Computed values

| compound | symmetry | system | method | remark | result |
|---|---|---|---|---|---|
| the gas-phase protolysis RuHCl3 + H2 → RuH2Cl2 + HCl | - | - | PBE0-D3(BJ)//ωB97X-D3(BJ) | the same calculation in ωB97M-V missed its lab check on transition metals' reaction enthalpies; a ground state's spin is unsure | enthalpy change of the reaction at 298 K -11.7 kJ/mol |
| 3C-carborundum | - | H–P defect pair (H_i–P_Si), 3C polytype, charge 0, C3v symmetry, local vibrational mode: the highest of 4 found about its light atoms, 2-fold degenerate | RPBE at r2SCAN's lattice | the defect has a further local mode, which wasn't calculated | harmonic wavenumber ν̃ 1427 cm^-1 |
| Ir(cyclo[CCHCHCHCH])(CH2CHCHCH2)* on the Ir(100) surface | - | - | rev-vdW-DF2 | an adsorbate's ring lies on the surface, and has nearly left its metal | d_min(Ir_ads-Ir_surf) 2.56 Å; shortest adsorbate-to-substrate C–Ir bond distance 2.08 Å; d_max(C-C) within the adsorbate 1.52 Å; largest Ir-C bond length inside the adsorbate 2.15 Å |
| tantalum diboride (TaB2) | P6/mmm | vacancy-mediated migration of Mg, on Ta's site, paired with a vacancy of Ta | DFT-r2SCAN | a structure wasn't relaxed in its final electronic state | Q_Bader(Mg), lowest-energy state 1.70 e; m_Mg, lowest-energy state 0 μB; ΔV_rel (ground state) -4.8 Å³; d_min(Mg-B) in the lowest-energy configuration 2.42 Å; d_min(Mg-Ta) in the lowest-energy configuration 3.09 Å |
| rhombohedral lanthanum aluminium oxide | R-3c | interstitial Ta (Ta_i) | DFT-r2SCAN | the spin is unsure; a lower state may be missing; this charge state isn't settled | local magnetic moment on the Ta atom in charge state +2, within its PAW sphere 0.55 μB; local magnetic moment on the Ta atom in charge state +1, within its PAW sphere 1.05 μB; local magnetic moment on the Ta atom in charge state 0, within its PAW sphere 0.52 μB |
| hydroxyl-covered α-Al2O3(0001) bearing 5.1 bridging and 5.1 terminal OH per nm² | - | surface O atom (bonded to Al, and to Si of the adsorbate; level with the adsorbate-free surface's top heavy atom) beside the adsorbed product of the step O-H* + SiMe3(NMe2) → O-SiMe3* + HNMe2, coverage 0.73 per nm² | r2SCAN on r2SCAN+rVV10 geometries | the product may have lower forms | ground-state Bader charge of O -1.64 e; O Bader charge (core-hole state, incl. hole charge) -0.90 e |
| gas-phase ligand swap Hf(N(CH3)2)4 + BCl3 → Hf(N(CH3)2)3Cl + BCl2N(CH3)2 | - | - | ωB97X-D3(BJ) | - | distance between the newly bonded Hf and Cl atoms in the first product 2.41 Å; Mayer bond order of the new Hf-Cl bond in the first product 1.01; partial atomic charge (Hirshfeld) on Hf in product 1 0.65 e; r(B–N) for the bond formed in the second product 1.39 Å; MBO(B–N) for the new bond in the second product 1.48; q_Hirshfeld(B) in product 2 0.16 e |
| germanium (Ge) | - | C–Bi defect pair (CGe–BiGe), at the measured lattice, charge -1, atom: Bi with 3 Ge at 2.71 to 2.73 Å and 1 C at 2.72 Å, part of the defect | HSE06 ΔSCF on r2SCAN geometries | such values missed their lab check, which had only other elements; one k-point can split like atoms by about 0.3 eV; the frozen core may make Bi's shifts too large | Bi 4f core-level shift with respect to Bi_Ge in the +1 charge state -1.04 eV |
| hydroxylated anatase-phase TiO2 (001), terminal OH site density 4.7 per nm² | - | reaction O-H* + Si2Cl6 → O-Si(SiCl3)Cl2* + HCl (first ligand exchange; SiCl3 = trichlorosilyl), 1.28 nm² cell | HSE06-D3(BJ)//r2SCAN+rVV10 | not checked against measurements | E_rxn at the most stable site found (separated products vs. separated reactants) -0.89 eV |
| Si2H6* → 2 SiH3* step on the Co/Si-terminated CoSi(100) surface at a precoverage of 3.4 CH2CHCH2 per nm² | - | 1.17 nm² cell | r2SCAN+rVV10//rev-vdW-DF2 | the same calculation in rev-vdW-DF2 missed its lab check on clean surfaces' barriers; the layer rearranges into a higher form than its reference, and a lower one may exist; an adsorbed state may be short-lived; it may split as it lands; only an estimate, as no saddle converged; the slab's lower magnetic state isn't used | energy barrier for the surface reaction from the adsorbed initial state 1.01 eV |
| amorphous In-Ga-Zn-O (In:Ga:Zn = 5:1:6) | - | Zn atom (bonded to 5 O; 3.93 Å from the defect) at interstitial H (charge -1; as a hydroxyl; nearest metals Zn at 2.6 Å, In at 2.7 Å, Ga at 2.8 Å, Zn at 2.8 Å and In at 2.8 Å) | DFT-r2SCAN | not checked against measurements; a learned potential made the glass; it may ionize in a larger cell; metals trap two of the electrons, and in HSE06 such forms are almost never as stable as charge +1; without the cell's charged background, about 0.2 eV higher per unit of positive charge; with the core hole its sign may differ | initial-state contribution to the Zn 1s binding energy shift from the average over Zn atoms in the defect-free film -0.62 eV; initial-state Zn 1s core-level shift (CLS) from the same atom's binding energy in the pristine structure 0.06 eV |
| clean Mo(110) | - | surface Mo atom (bonded to 10 Mo, and to Ti and I of the adsorbate; level with the adsorbate-free surface's top heavy atom; one of 2 alike) beside intact adsorbed TiI4, coverage 0.89 per nm² | r2SCAN ΔSCF on r2SCAN+rVV10 geometries | its lab check passed, but had no case like this; partly dissociated, with a bond stretched by over 18%; at best metastable, as a reacted form is lower | Mo 3d5/2 core-level binding energy relative to E_F (calibrated against one experimental peak) 227.49 eV; Mo 3d5/2 BE shift from the substrate signal -0.41 eV; initial-state contribution to the Mo 3d5/2 core-level shift relative to the substrate peak -0.37 eV; Mo 3d5/2 XPS shift due to final-state effects, measured from the substrate's own peak -0.04 eV |
| the reaction SiH2I2* → SiH2I* + I* on Ni/Si-terminated NiSi(111) precovered with 2.6 PF3 per nm² | - | 1.16 nm² cell | harmonic transition-state theory on rev-vdW-DF2 | this method missed its lab check on clean surfaces' barriers; it may split as it lands; the layer rearranges into a higher form than its reference, and a lower one may exist | log₁₀ of the forward rate constant k_f (s⁻¹) at 200 °C 7.6; log₁₀ of the forward rate constant k_f (s⁻¹) at 300 °C 8.5; log₁₀ of the forward rate constant k_f (s⁻¹) at 400 °C 9.2 |
| gaseous Co(CH3NC(CH2)NCH3)(Me-amd) | - | Me-amd: N,N'-dimethylacetamidinate | ωB97X-D3(BJ) | a ground state's spin is unsure | permanent dipole moment 0.01 D |
| amorphous Ga-Zn oxide (Ga:Zn = 1:1) | - | Zn atom (bonded to 4 O; 3.10 Å from the defect) at interstitial H (charge -1; as H on metal; nearest metals Zn at 1.6 Å, Ga at 2.1 Å, Ga at 2.4 Å, Zn at 3.0 Å and Zn at 3.1 Å) | DFT-r2SCAN | such values missed their lab check; a learned potential made the glass; usually not the lowest form at this charge | ⁶⁷Zn quadrupolar coupling constant C_Q 32.6 MHz; quadrupolar asymmetry 0.61 |
| Al(CH3)2 adsorbed on Al-terminated γ-TiAl(110) precovered with 17.5 Al per nm² | - | 1.37 nm² cell | rev-vdW-DF2 | an adsorbed state may be short-lived | net Bader charge of the adsorbate 0.27 e; work-function difference between the surface with and without the adsorbate 0.05 eV; highest unscaled harmonic adsorbate frequency ω_max 3000 cm^-1 |
| monoclinic P21/c ZrO2 with 6.25% cation-site Ho doping and 1.56% of O sites vacant for charge compensation | - | stress-free, one quasi-random Zr30Ho2O63 cell | HSE06 on r2SCAN+rVV10 geometries | not checked against measurements | relative energy with respect to the ferroelectric Pca2_1 phase -57.0 meV per formula unit |
| amorphous Ga-Zn oxide (Ga:Zn = 5:1) | - | Ga atom (bonded to 5 O; to 4 O without the defect; 2.43 Å from the defect) at interstitial H (charge -1; as a hydroxyl; nearest metals Ga at 2.4 Å, Ga at 2.5 Å, Ga at 2.9 Å, Ga at 3.0 Å and Ga at 3.2 Å) | HSE06 on r2SCAN geometries | such values missed their lab check; a learned potential made the glass; metals trap two of the electrons; includes a lasting rearrangement of the glass | ⁷¹Ga C_Q -10.7 MHz |
| monoclinic hafnium(IV) oxide | - | H–Ca defect pair (H_i–Ca_Hf), net spin 1 μB at charge +2 and 0 μB at charge +1 | DD-r2SCAN | the same atoms are lower as another defect; the host also self-traps holes; from an extrapolated curve; such barriers missed their lab check, and real ones can be far lower | classical hole trapping barrier from configuration-coordinate potential energy curves, defect charge +1 before capture 0.05 eV; hole capture barrier from Marcus theory (initial charge state +1) 0.06 eV |
| NiCl2* + H* → NiCl* + HCl* at the Si-terminated (111) facet of NiSi2 with 7.8 H per nm² already preadsorbed | - | 1.15 nm² cell | optB88-vdW//rev-vdW-DF2 | this method puts whole depositions too far uphill; the layer rearranges into a higher form than its reference, and a lower one may exist; it may split as it lands; an adsorbed state may be short-lived | reaction energy relative to isolated adsorbed species, without coadsorbate interactions 0.20 eV |
| surface reaction SiBrN(CH3)2(ads) → SiN(CH3)2(ads) + Br(ads) on C49-TiSi2(021) with Si termination (lattice parameters a < c < b) | - | - | rev-vdW-DF2 | this method missed its lab check | energy barrier for the surface reaction from the adsorbed initial state 0.48 eV |
| B at the (221)[1-10] Σ9 STGB of bcc W | - | 1.11 solute atoms per nm² | RPBE | the same calculation in r2SCAN missed its lab check | lowest segregation energy E_seg,min with respect to the most stable solute site in bulk W (negative if bound) -3.22 eV |
| aluminium nitride (AlN) | - | Pt at the Al position (PtAl), charge +2, spin 1/2, about Cs symmetry, nucleus: Al with 4 N at 1.85 to 1.94 Å, 2.97 Å from the atom with the most spin, mean of 2 alike | DD-PBE0 on HSE06 geometries | the isotropic part lacks core polarization | isotropic component of the aluminum-27 hyperfine interaction -5.04 MHz; axial part b of the aluminum-27 hyperfine interaction (A∥ = A_iso + 2b) 0.41 MHz |
| aqueous [La(C2H5O7P2)(H2O)5] complex | - | dodecahedral, singlet, ligand bound by 3 phosphoryl O, protonated at alcohol O and phosphoryl O; ligand, in any protonation state: 1-hydroxyethane-1,1-diphosphonate | ωB97M-V/SMD//B3LYP-D4 with 12 explicit outer waters | - | total outer-water charge (IAO) -0.04 e |